Calculated properties

- α-cristobalite SiO2(101) surface with 4.9 single silanol groups/nm², reaction O-H* + BH3 → O-BH2* + H2 (first ligand exchange), slab area 1.63 nm² per cell: HSE06-D3(BJ)//r2SCAN+rVV10 calculated band gap of the thin slab before the reaction step (surface states included) 7.75 eV, vacuum-referenced highest occupied level of the unreacted slab -9.19 eV, E_LUMO of the slab vs. vacuum (before the step) -1.44 eV, calculated thin-slab band gap including surface states at the transition state 6.21 eV, calculated thin-slab band gap including surface states after the reaction and removal of any gaseous product 7.08 eV, highest occupied level of the slab relative to the vacuum level after the reaction and removal of any gaseous product -8.48 eV
- Ge(110), with one H on each top Ge atom, etch step (*Ge)GeF3 → *GeF + GeF2(g) (GeF2 leaving; once the site has reacted with 2 HF), 1.36 nm² cell: HSE06-D3(BJ)//r2SCAN+rVV10 (remark: its k-points omit Γ, so the gap may be too wide; may include the relief of strain in an etched pit) calculated thin-slab band gap including surface states after the reaction step and removal of any gaseous product 2.49 eV, highest occupied energy level of the slab relative to vacuum after the reaction step and removal of any gaseous product -5.26 eV, slab LUMO energy vs. vacuum after reaction, with any gas-phase product removed -2.77 eV
- otherwise hydrogen-covered, 2×1-reconstructed (001) surface of silicon, reaction F* + H* → HF(g) (recombinative desorption) at facing atoms of two dimer rows (Ge-F and Ge-H), slab area 2.36 nm² per cell: HSE06-D3(BJ)//r2SCAN+rVV10 (remark: its k-points omit Γ, so the gap may be too wide) calculated band gap of the thin slab before the reaction step (surface states included) 2.41 eV, vacuum-referenced highest occupied level of the unreacted slab -5.80 eV, E_LUMO of the slab vs. vacuum (before the step) -3.38 eV, calculated thin-slab band gap including surface states at the transition state 1.60 eV
- β-Si3N4(0001) with NH2 and NH coverages of 6.0 and 6.0 nm⁻², etch step (*N)2(*NH)Si(SH) + HF(g) + H2O(g) → (*N)2SiF(SH) + *NH2 + H2O(g) (HF breaking the Si-N back bond (to *NH), with H2O as the proton's relay), supercell cross-section 1.50 nm²: HSE06-D3(BJ)//r2SCAN+rVV10 (remark: the path runs on past a lower adduct) calculated thin-slab band gap including surface states after the reaction step and removal of any gaseous product 4.46 eV, highest occupied energy level of the slab relative to vacuum after the reaction step and removal of any gaseous product -5.43 eV, slab LUMO energy vs. vacuum after reaction, with any gas-phase product removed -0.97 eV